First-principles data

Nb4N3 (No. 139), vacancy-mediated Y diffusion, at a Nb lattice site with a paired Nb vacancy, rich limits bounded by the pure elements or by spontaneously forming vacancies, no competing compounds included
functional: optB86b-vdW on r²SCAN geometries
remark: the same calculation in r2SCAN missed its lab check; diffusion in real samples may be far faster
activation energy of diffusion with equilibrium vacancies, Nb-rich: 5.86 eV
activation energy of diffusion with equilibrium vacancies, N-rich: 3.85 eV

Ti5Si3 (P63/mcm), Y migration by the vacancy mechanism, on Ti's site, paired with a vacancy of Ti, rich limits set by the pure elements or spontaneous vacancies, ignoring other compounds
functional: DFT (r2SCAN)
remark: this method missed its lab check; an upper bound; diffusion in real samples may be far faster
activation energy of diffusion with equilibrium vacancies, Ti-rich: 5.72 eV
activation energy of diffusion with equilibrium vacancies, Si-rich: 4.42 eV

PtAl2 (No. 225), vacancy-mediated vanadium diffusion, at an Al lattice site with a paired Al vacancy, rich limits bounded by the pure elements or by spontaneously forming vacancies, no competing compounds included
functional: PBEsol on r²SCAN geometries
remark: the same calculation in r2SCAN missed its lab check; diffusion in real samples may be far faster
activation energy of diffusion with equilibrium vacancies, Pt-rich: 2.18 eV
activation energy of diffusion with equilibrium vacancies, Al-rich: 3.48 eV

Ru2Al3 (No. 139), vacancy-mediated Bi diffusion, initial Bi substitution on the Ru sublattice with an Ru vacancy, most stable pair places Bi on an Al site, chemical-potential bounds set by the pure elements or zero vacancy formation energy, no other compounds considered
functional: PBEsol on r²SCAN geometries
remark: the same calculation in r2SCAN missed its lab check; an upper bound; diffusion in real samples may be far faster
activation energy of diffusion with equilibrium vacancies, Ru-rich: 5.27 eV
activation energy of diffusion with equilibrium vacancies, Al-rich: 3.59 eV

Os (No. 194), vacancy-mediated Ag diffusion, substituting for Os, as a complex with a vacant Os site
functional: DFT (r2SCAN)
remark: this method missed its lab check on differences between solutes
activation energy of diffusion with equilibrium vacancies: 5.88 eV
extrinsic diffusion activation energy (fixed vacancy concentration): 2.61 eV

Ti2AlN (No. 194), vacancy-mediated Sc diffusion, substituting for Al, as a complex with a vacant Al site
functional: RPBE on r²SCAN geometries
remark: the same calculation in r2SCAN missed its lab check; an upper bound; diffusion in real samples may be far faster
activation energy for diffusion including the vacancy formation energy relative to bulk aluminum: 3.69 eV

TaN (No. 187), vacancy-mediated Os diffusion, at a Ta lattice site with a paired Ta vacancy, rich limits bounded by the pure elements or by spontaneously forming vacancies, no competing compounds included
functional: DFT (r2SCAN)
remark: this method missed its lab check; diffusion in real samples may be far faster
activation energy of diffusion with equilibrium vacancies, Ta-rich: 6.02 eV
activation energy of diffusion with equilibrium vacancies, N-rich: 3.36 eV

Mo3Al (No. 223), vacancy-mediated Sc diffusion, at a Mo lattice site with a paired Mo vacancy, rich limits bounded by the pure elements or by spontaneously forming vacancies, no competing compounds included
functional: optB86b-vdW on r²SCAN geometries
remark: the same calculation in r2SCAN missed its lab check; an upper bound; diffusion in real samples may be far faster
activation energy of diffusion with equilibrium vacancies, Mo-rich: 6.27 eV
activation energy of diffusion with equilibrium vacancies, Al-rich: 5.96 eV

ZrB2 (P6/mmm), Ga migration by the vacancy mechanism, on Zr's site, paired with a vacancy of Zr, rich limits set by the pure elements or spontaneous vacancies, ignoring other compounds
functional: RPBE on r²SCAN geometries
remark: the same calculation in r2SCAN missed its lab check; may not be converged with the cell's size; diffusion in real samples may be far faster
activation energy of diffusion with equilibrium vacancies, Zr-rich: 9.20 eV
activation energy of diffusion with equilibrium vacancies, B-rich: 6.22 eV

TiSi2 (Fddd), Cd migration by the vacancy mechanism, on Si's site, paired with a vacancy of Si, axes a < b < c, rich limits set by the pure elements or spontaneous vacancies, ignoring other compounds
functional: PBEsol on r²SCAN geometries
remark: the same calculation in r2SCAN missed its lab check; diffusion in real samples may be far faster
activation energy of diffusion with equilibrium vacancies, Ti-rich: 2.44 eV
activation energy of diffusion with equilibrium vacancies, Si-rich: 3.45 eV

NbN (No. 187), vacancy-mediated Fe diffusion, at a N lattice site with a paired N vacancy, rich limits bounded by the pure elements or by spontaneously forming vacancies, no competing compounds included
functional: optB86b-vdW on r²SCAN geometries
remark: the same calculation in r2SCAN missed its lab check; diffusion in real samples may be far faster
activation energy of diffusion with equilibrium vacancies, Nb-rich: 3.23 eV
activation energy of diffusion with equilibrium vacancies, N-rich: 5.90 eV

Ir (No. 225), vacancy-mediated Cd diffusion, substituting for Ir, as a complex with a vacant Ir site
functional: RPBE on r²SCAN geometries
remark: the same calculation in r2SCAN missed its lab check on differences between solutes
activation energy of diffusion with equilibrium vacancies: 3.62 eV
extrinsic diffusion activation energy (fixed vacancy concentration): 2.13 eV

Ni3Si (No. 221), vacancy-mediated Au diffusion, at a Ni lattice site with a paired Ni vacancy, rich limits bounded by the pure elements or by spontaneously forming vacancies, no competing compounds included
functional: PBEsol on r²SCAN geometries
remark: the same calculation in r2SCAN missed its lab check; an upper bound; diffusion in real samples may be far faster
activation energy of diffusion with equilibrium vacancies, Ni-rich: 2.64 eV
activation energy of diffusion with equilibrium vacancies, Si-rich: 1.93 eV

TiSi (No. 62), vacancy-mediated W diffusion, substituting for Ti, with an Ti vacancy partner, cell setting b < c < a, rich conditions bounded by the elemental phases or by spontaneous vacancy formation, other compounds neglected
functional: optB86b-vdW on r²SCAN geometries
remark: the same calculation in r2SCAN missed its lab check; diffusion in real samples may be far faster
activation energy of diffusion with equilibrium vacancies, Ti-rich: 6.91 eV
activation energy of diffusion with equilibrium vacancies, Si-rich: 5.37 eV

HfB2 (No. 191), vacancy-mediated Co diffusion, at a Hf lattice site with a paired Hf vacancy, rich limits bounded by the pure elements or by spontaneously forming vacancies, no competing compounds included
functional: optB86b-vdW on r²SCAN geometries
remark: the same calculation in r2SCAN missed its lab check; may not be converged with the cell's size; an upper bound; diffusion in real samples may be far faster
activation energy of diffusion with equilibrium vacancies, Hf-rich: 9.33 eV
activation energy of diffusion with equilibrium vacancies, B-rich: 6.21 eV

Ti2AlC (No. 194), vacancy-mediated Li diffusion, substituting for Al, as a complex with a vacant Al site
functional: PBEsol on r²SCAN geometries
remark: the same calculation in r2SCAN missed its lab check; a structure wasn't relaxed in its final electronic state; diffusion in real samples may be far faster
activation energy for diffusion including the vacancy formation energy relative to bulk aluminum: 3.80 eV